First-principles data

According to r²SCAN+U, F6SiV in P-31c, trigonal (remark: the magnetic order is undecided) has a net magnetization of 0.38 μB per atom.